DFT results

HgAsO3 [P-31m] / r2SCAN+rVV10 / density: 6.89 g/cm³ / energy above competing phases: -9 meV/atom / cohesive energy: 3.53 eV/atom
Ta2O3F4 [P4/m] / HSE06 / formation energy: -3.2 eV/atom